First-principles data

When PbF2 (Fm-3m) is measured, the band gap is 5.0 eV (CaF2 type, approximate). Calculations on PbF2 in Fm-3m with HSE06@PBE yield a theoretical band gap of 5.66 eV. In the lab, bulk AlAs (F-43m) shows a smallest direct gap of 3.02 eV (298 K, at zone centre). Calculations on the (110) surface of zinc-blende AlAs in F-43m (10.1 Å film) with PBE+D3(BJ) yield a theoretical smallest direct gap of 1.314 eV. Calculations on ordered GeS0.5Se0.5 in Pmn21, no. 31 with rev-vdW-DF2 yield a bulk modulus of 29 GPa. With PBE+D3, we obtain for the S(Cl) defect in Cd2PCl in R3m, no. 160 (biaxially strained by +2.4% in the ordered crystal's own (0001) plane, 1 out of 7) a substitution energy of 0.13 eV. With MACE-MPA-0 (machine-learned potential), we obtain for VHfS4 in Pc, no. 7 a formation energy of -1.00 eV per atom. Calculations on Cr2MoO9 in Cmmm with DFT-PBE (remark: doubtful) yield a density of states within about 0.4 eV of the Fermi level of 0.339 states/eV per atom. Calculations on PtZnO2 in P4/nmm with LAK (remark: doubtful) yield a hole mass (harmonic mean over directions) of 0.453 m_e. With vdW-DF-C09, we obtain for a 2D slab of 3R-MoSe2 in R3m, no. 160 (thickness 1 layer) an electron affinity of 4.03 eV. Calculations on the (11-20) surface of wurtzite AlSb in P63mc (6.6 Å film) with PBE+D3(BJ) (remark: doubtful: it includes the strain energy of another functional's geometry) yield a surface energy of 0.71 J/m². With PBE+D3(BJ), we obtain for a 2D slab of 3R-TaSe2 in R3m, no. 160 (thickness 1 layer) a cleavage energy of 0.57 J/m². With DFT-PBE, we obtain for SnCdP2 in R3m, no. 160 a volume of 26.5 Å³ per atom. Calculations on the (100) face of HfCo2Si2 in I4/mmm, no. 139 (3.7 Å thick layer) with DFT-PBEsol yield a surface energy of 2.61 J/m².